compound & symmetry & theory & distance to the next valence band [eV] \\
\hline
La3SiN4F & Pnma & r2SCAN & 0.00 \\